DFT results

hafnium silicate (space group P21), B_Si defect (site 1 of 2), 1 in 4 / GGA-PBE / total spin moment ms of the cell: 1 μB / max. atomic spin moment ms: 0.445 μB
TiNbSi2 (space group Immm), (100) surface plane, 5.4 Å film / GGA-PBE / average distance from each atom to its closest neighbor: 2.586 angstrom / separation of the film's two opposite outermost atomic planes: 3.679 angstrom / minimum nearest-neighbour distance: 2.558 angstrom
Si2CGe (space group P3m1), Ga substituting for Si (next to 4 C), 25% Ga / PBE+D3(BJ) / DOS within ~0.4 eV of EF: 0.134 states/eV per atom
YInN2 (space group I41/amd), (001) surface plane, 9.3 Å film / LAK / VBM depth below vacuum: 3.85 eV
cadmium chloride (space group R-3m) / PBE+D3(BJ) / average electron effective mass: 0.37 mₑ
Ti2RuOs (space group Fm-3m) / GGA-PBEsol / DOS within ~0.4 eV of EF: 0.260 states/eV per atom / directionally averaged bare plasma frequency: 4.573 eV / directionally averaged resistivity–mean free path product: 17.22 10⁻¹⁶ Ω m² / E_mix (ref. TiOs and TiRu, both Pm-3m): -2.402 meV/atom
ordered Sn0.25Si0.5Ge0.25O2 (space group P1) / r2SCAN meta-GGA / ω_max(Γ) of the simulation cell: 1152 1/cm / E_mix (ref. SnSi3O8 and SnGe3O8, both C2): 2.208 meV/atom
ordered ZnS0.5Se0.5 (space group P3m1), neutral Zn_i defect, 36-atom cell, from the pure elements / PET-OMat-S (machine-learned potential) / energy of formation: 2.56 eV
ordered PbS0.25Se0.5Te0.25 (space group Pmm2), neutral Te_S defect, 32-atom cell, from the pure elements / GGA-PBEsol / energy of formation: 0.24 eV
ordered Ta0.25Nb0.75N (space group Imm2), (100) surface plane, 7.4 Å film / r2SCAN meta-GGA (remark: doubtful: it includes the strain energy of another functional's geometry) / surface energy σ: 2.83 J m-2
ordered AlP0.75As0.25 (space group Cm), (010) surface plane, 7.8 Å film / GGA-PBEsol / VBM depth below vacuum: 5.68 eV
sodium bismuth sulfide (space group R-3m), (11-20) surface plane, 16.3 Å film / PET-OMAD-S (machine-learned potential) / surface energy σ: 0.51 J m-2
ordered CuGa0.5Al0.5O2 (space group P-3m1), (11-20) surface plane, 4.4 Å film / GGA-PBEsol / surface energy σ: 1.33 J m-2
Ge2SiN4 (space group Cc), neutral v_Ge defect (site 2 of 2), 28-atom cell / GGA-PBEsol / total spin moment ms of the cell: 3.999 μB / max. atomic spin moment ms: 0.485 μB
ordered SnSi1.5Ge0.5N4 (space group Pm) / r2SCAN meta-GGA / mean bond length at the Ge site for 4-fold coordination: 1.882 angstrom / mean bond length at the Si site for 4-fold coordination: 1.768 angstrom
hcp Al (space group P63/mmc), (10-10) surface, 14.8 Å film / r2SCAN meta-GGA (remark: doubtful: it includes the strain energy of another functional's geometry) / surface energy σ: 0.93 J m-2; vs observed: Al (Fm-3m): mean surface energy = 0.98 J/m²
Ti7CrCN3 (space group C2) / GGA-PBEsol / E_form: -1.16 eV/atom
KRb3F2Cl2 (space group Pm) / PBE+D3(BJ) / V/N: 31.0 Å^3/atom
ZnSiCS (space group R3m), (11-20) surface plane, 9.9 Å film / DFT-LDA / VBM depth below vacuum: 5.22 eV
ZrO2 (space group P42/nmc), (100) surface, 14.3 Å film / GGA-PBE / electron affinity χ: 2.22 eV; vs observed: ZrO2 (phase not stated): electron affinity = 2.4 eV
WMoSe2S2 (space group P3m1), Bi substituting for S (site 2 of 4), 1 in 12 / rVV10 (remark: doubtful) / total spin moment ms of the cell: 0.477 μB / max. atomic spin moment ms: 0.063 μB
WGeSi (space group I4mm), (110) surface, 4.6 Å film / GGA-PBE / DOS within ~0.2 eV of EF: 0.922 states/eV per atom
NiCuZn2 (space group Pmmm), (110) surface plane, 8.3 Å film / GGA-PBEsol (remark: doubtful) / DOS within ~0.2 eV of EF: 0.408 states/eV per atom
boron phosphide, two-dimensional (2D) nanosheet / GGA-PBE / electron affinity χ: 4.22 eV
SnPtS4 (space group P2/m), Br_S defect (next to 1 Pt and 2 Sn), 1 in 16 / PBE+D3(BJ) / lattice parameter along the a axis: 5.388 angstrom / lattice parameter b: 3.640 angstrom / c lattice constant: 6.270 angstrom / average distance from the dopant site to its 3 nearest neighbors: 2.836 angstrom / relative variation of the volume per atom: 2.022 %
Mo2CB (space group R-3m), neutral C_i defect, 28-atom cell, from the pure elements / DFT-LDA / energy of formation: 1.82 eV
ordered W0.5Mo0.5Se0.25S0.25Te1.5 (space group Cm) / rev-vdW-DF2 / V/N: 23.9 Å^3/atom
ordered W0.5Mo0.5Si2 (space group Cmme) / GGA-PBEsol / V/N: 13.4 Å^3/atom
PdTe2 (space group P-3m1), neutral O interstitial, 27-atom cell / GGA-PBE / DOS within ~0.4 eV of EF: 0.417 states/eV per atom
Ga2Al6SiN7 (space group Fmm2), close pair / PBE+D3(BJ) (remark: doubtful: it includes the strain energy of another functional's geometry) / pair interaction energy (negative = attractive): -4.118 eV
rock salt magnesium selenide / GGA-PBEsol / E_form: -1.26 eV/atom; vs observed: formation enthalpy = -272 kJ/mol (NaCl type (B1), 298 K)
Mo2Se3Te (space group P3m1), neutral Mo-on-Se antisite (site 1 of 3), 24-atom cell / rev-vdW-DF2 / total spin moment ms of the cell: 2.002 μB / max. atomic spin moment ms: 1.459 μB